Computed values

| formula | symmetry | theory | V/N [Å³/atom] |
|---|---|---|---|
| potassium neptunium molybdenum oxide (K<sub>2</sub>NpMoO<sub>6</sub>) | I4/mmm, no. 139 | r2SCAN+U | 13.9 |
| magnesium gallium germanide (MgGa<sub>2</sub>Ge) | P4/mmm, no. 123 | r²SCAN | 18.1 |